Calculated properties

crystal, system, functional, remark, minimum adsorbate–surface Si–Co distance [Å], Si–H bond length in the adsorbate [Å], Si–Cl bond length in the adsorbate [Å]
SiH2Cl on Me-amd-precovered Co/Si-terminated CoSi(100) (3.2 Me-amd/nm²), "1.56 nm² cell, Me-amd: N,N'-dimethylacetamidinate", rev-vdW-DF2, the layer has a lower arrangement that the search missed, 2.25, 1.51, 2.22